With Stillinger-Weber (force field), we obtain for a 2D form of WSe2 (+4% equibiaxial in-plane strain) (remark: without LO-TO splitting) a highest-frequency Γ mode without LO–TO splitting of 365 cm^-1.